Computed values

orthorhombic nickel germanide, (100) surface, 7.9 Å thick film
functional: DFT (LDA)
work function: 4.88 eV

AlWRu (P3m1), (11-20) surface, 5.7 Å film
functional: DFT-PBEsol
work function: 4.43 eV